Computed values

optB88-vdW gives the (110) surface of B2 PdAl (Pm-3m) (6.5 Å film) a WF of 4.64 eV.